Computed values

Pd5Sn7 (C2) was studied in r2SCAN, where its Pd 4d partial density of states at the Fermi level per eV per Pd atom equals 0.18, its Sn 5s partial density of states at the Fermi level per eV per Sn atom equals 0.081 and its Sn 5p partial density of states at the Fermi level per eV per Sn atom equals 0.32.

Within r2SCAN, orthorhombic HfNb2C2 (Immm, No. 71) is found to have a Hf 5d partial density of states at the Fermi level per eV per Hf atom of 0.24, a Nb 4d partial density of states at the Fermi level per eV per Nb atom of 0.47 and a C 2p partial density of states at the Fermi level per eV per C atom of 0.067.

Within r2SCAN, tetragonal HfNi2ZnSb2 (I-42d, No. 122) is found to have a Hf 5d partial density of states at the Fermi level per eV per Hf atom of 0.061, a Ni 3d partial density of states at the Fermi level per eV per Ni atom of 0.034, a Zn 3d partial density of states at the Fermi level per eV per Zn atom of 0.00, a Sb 5s partial density of states at the Fermi level per eV per Sb atom of 0.005 and a Sb 5p partial density of states at the Fermi level per eV per Sb atom of 0.009.

Within r2SCAN, cubic CuNiMn4Se8 (F-43m, No. 216) is found to have a Cu 3d partial density of states at the Fermi level per eV per Cu atom of 0.31, a Ni 3d partial density of states at the Fermi level per eV per Ni atom of 1.26, a Mn 3d partial density of states at the Fermi level per eV per Mn atom of 0.31 and a Se 4p partial density of states at the Fermi level per eV per Se atom of 0.45.

rhombohedral BaYS2 (R-3m, No. 166) was studied in r2SCAN+rVV10, where its Ba 5d partial density of states at the Fermi level per eV per Ba atom equals 0.56, its Y 4d partial density of states at the Fermi level per eV per Y atom equals 0.68 and its S 3p partial density of states at the Fermi level per eV per S atom equals 0.053.

Within r2SCAN, orthorhombic Y3Ga7Al2 (Cmmm, No. 65) is found to have an Y 4d partial density of states at the Fermi level per eV per Y atom of 0.46, a Ga 4s partial density of states at the Fermi level per eV per Ga atom of 0.055, a Ga 4p partial density of states at the Fermi level per eV per Ga atom of 0.18 and an Al 3p partial density of states at the Fermi level per eV per Al atom of 0.13.

tetragonal V2CuGa (P4/mmm, No. 123) was studied in r2SCAN, where its V 3d partial density of states at the Fermi level per eV per V atom equals 0.60, its Cu 3d partial density of states at the Fermi level per eV per Cu atom equals 0.11, its Ga 4s partial density of states at the Fermi level per eV per Ga atom equals 0.007 and its Ga 4p partial density of states at the Fermi level per eV per Ga atom equals 0.19.

Within r2SCAN, HfNbC2 (P4/mmm) is found to have a Hf 5d partial density of states at the Fermi level per eV per Hf atom of 0.25, a Nb 4d partial density of states at the Fermi level per eV per Nb atom of 0.52 and a C 2p partial density of states at the Fermi level per eV per C atom of 0.16.